When the point defect Bi_Te in cubic K₃TeH (Pm3̄m) (substituted fraction x = 1/8) is calculated with DFT-LDA (remark: doubtful: it includes the strain energy of another functional's geometry), the substitution energy E_sub is 2.62 eV.

We ran HSE06 hybrid DFT on Sc4Ge2Sb (I-42d) and found that its average DOS within approximately ±0.4 eV of the Fermi level is 0.651 states/eV per atom.

When monoclinic Pt₂SnNbS₈ (C2/m) is calculated with r2SCAN+rVV10, the lattice parameter a is 22.81 angstrom, the lattice parameter b is 3.535 angstrom and the unit cell dimension c is 6.280 angstrom.

When monoclinic Zn₂Cd₂Se₃Te (C2) is calculated with r2SCAN meta-GGA, the E_f is -0.73 eV per atom.

We ran r2SCAN meta-GGA on orthorhombic Zr₃HfP₃O (Immm) and found that its mean atomic volume is 16.8 Å³/atom.

We ran PET-OMat-S (machine-learned potential) on orthorhombic HgZnCu₄Ge₂Se₆Te₂ (Amm2) and found that its v_t (polycrystal) is 1.884 km/s and its Debye temperature Θ_D from the average sound velocity is 216.0 K.

When the point defect Ni_Ti in cubic TiS₂ (substituted fraction x = 1/16) is calculated with DFT (PBEsol), the lattice parameter a is 9.596 angstrom, the doped-site bond distance d_avg, averaged over the 6 nearest neighbours is 2.280 angstrom and the relative change in mean atomic volume is -0.671 %.

We ran r2SCAN+rVV10 on the (11-20) surface of CaAl2Si2-type BaMg2As2 (P-3m1) (11.2 Å film) and found that its ionization energy is 4.12 eV.